First-principles data

According to r²SCAN + harmonic transition-state theory, interstitial N diffusion in hexagonal hafnium diboride (HfB₂) in P6/mmm (transport along [001], the axis of lowest mobility) (remark: not checked against measurements; a lower path may have been missed) has a log10 diffusivity (m²/s, T = 100 °C) of -26.2, a log10 diffusivity (m²/s, T = 400 °C) of -17.4, a log10 diffusivity (m²/s, T = 800 °C) of -13.3, a diffusion E_a (local Arrhenius slope, 400 °C) of 1.46 eV and a log₁₀ of the diffusivity prefactor in m²/s at 400 °C of -6.5.
At the r²SCAN+rVV10 + harmonic transition-state theory on rescaled r²SCAN geometries and vibrations level, interstitial Ar diffusion in trigonal Ni₂Al₃ in P3̄m1 (along the fastest diffusion direction, in the (001) plane) (remark: not checked against measurements; one saddle of the network is mostly a move of host atoms, with an assumed prefactor; most of the impurity would be trapped at vacancies, so a measured diffusivity would be lower; reaching this path from the most stable site may cost more) shows a log10 diffusivity (m²/s, T = 100 °C) of -22.6, a log10 diffusivity (m²/s, T = 400 °C) of -15.6, a log10 diffusivity (m²/s, T = 800 °C) of -12.4, a diffusion E_a (local Arrhenius slope, 400 °C) of 1.16 eV and a log₁₀ of the diffusivity prefactor in m²/s at 400 °C of -6.9.
According to r²SCAN + harmonic transition-state theory, interstitial Cl diffusion in hexagonal vanadium nitride (VN) in P6̄m2 (Cl replacing N at rest, the N atom expelled, slowest in-plane direction of (001)) (remark: not checked against measurements; the lowest interstitial has a host atom off its site, which may take a high barrier to reach; in the undisturbed crystal it would dissolve less, bind to vacancies much more strongly and perhaps move faster; the small cell strains the interstitial, raising its energy; the small cell strains the saddle, raising its energy; one saddle of the network is mostly a move of host atoms, with an assumed prefactor; a lower path may have been missed; most of the impurity would be trapped at vacancies, so a measured diffusivity would be lower) has a log10 diffusivity (m²/s, T = 100 °C) of -77.6, a log10 diffusivity (m²/s, T = 400 °C) of -46.0, a log10 diffusivity (m²/s, T = 800 °C) of -31.3, a diffusion E_a (local Arrhenius slope, 400 °C) of 5.26 eV and a log₁₀ of the diffusivity prefactor in m²/s at 400 °C of -6.6.
According to r²SCAN+rVV10 + harmonic transition-state theory on rescaled r²SCAN geometries and vibrations, interstitial B diffusion in cubic Mo₃Al in Pm3̄n (remark: not checked against measurements; most of the impurity would be trapped at vacancies, so a measured diffusivity would be lower) has a log10 diffusivity (m²/s, T = 100 °C) of -14.5, a log10 diffusivity (m²/s, T = 400 °C) of -11.0, a log10 diffusivity (m²/s, T = 800 °C) of -9.5, a diffusion E_a (local Arrhenius slope, 400 °C) of 0.57 eV and a log₁₀ of the diffusivity prefactor in m²/s at 400 °C of -6.8.
According to PBEsol + harmonic transition-state theory on rescaled r²SCAN geometries and vibrations, interstitial Br diffusion in cubic zirconium nitride (ZrN) in Fm3̄m (resting state: Br_N + kicked-out N) (remark: not checked against measurements; the small cell strains the interstitial, raising its energy; the small cell strains the saddle, raising its energy; most of the impurity would be trapped at vacancies, so a measured diffusivity would be lower) has a log10 diffusivity (m²/s, T = 100 °C) of -44.7, a log10 diffusivity (m²/s, T = 400 °C) of -28.0, a log10 diffusivity (m²/s, T = 800 °C) of -20.2, a diffusion E_a (local Arrhenius slope, 400 °C) of 2.78 eV and a log₁₀ of the diffusivity prefactor in m²/s at 400 °C of -7.2.
At the PBEsol + harmonic transition-state theory on rescaled r²SCAN geometries and vibrations level, interstitial P diffusion in trigonal ditantalum nitride (Ta₂N) in P3̄1m (P replacing N at rest, the N atom expelled, D along [001] (slowest direction)) (remark: not checked against measurements; the lowest interstitial has a host atom off its site, which may take a high barrier to reach; in the undisturbed crystal it would dissolve less, bind to vacancies more strongly and perhaps move faster; one saddle of the network is mostly a move of host atoms, with an assumed prefactor; reaching this path from the most stable site may cost more) shows a log10 diffusivity (m²/s, T = 100 °C) of -51.2, a log10 diffusivity (m²/s, T = 400 °C) of -31.3, a log10 diffusivity (m²/s, T = 800 °C) of -22.0, a diffusion E_a (local Arrhenius slope, 400 °C) of 3.32 eV and a log₁₀ of the diffusivity prefactor in m²/s at 400 °C of -6.5.
At the r²SCAN+rVV10 + harmonic transition-state theory on rescaled r²SCAN geometries and vibrations level, interstitial S diffusion in tetragonal tantalum (Ta) in P4₂/mnm (along [001], the fastest diffusion direction) (remark: not checked against measurements) shows a log10 diffusivity (m²/s, T = 100 °C) of -20.7, a log10 diffusivity (m²/s, T = 400 °C) of -14.3, a log10 diffusivity (m²/s, T = 800 °C) of -11.4, a diffusion E_a (local Arrhenius slope, 400 °C) of 1.06 eV and a log₁₀ of the diffusivity prefactor in m²/s at 400 °C of -6.4.
At the RPBE + harmonic transition-state theory on rescaled r²SCAN geometries and vibrations level, S migration by the interstitial mechanism in TiSi in Pnma (in the fastest direction, along [010]) (remark: not checked against measurements; most of the impurity would be trapped at vacancies, so a measured diffusivity would be lower) shows a log10 diffusivity (m²/s, T = 100 °C) of -25.5, a log10 diffusivity (m²/s, T = 400 °C) of -16.9, a log10 diffusivity (m²/s, T = 800 °C) of -13.0, a diffusion E_a (local Arrhenius slope, 400 °C) of 1.42 eV and a log₁₀ of the diffusivity prefactor in m²/s at 400 °C of -6.3.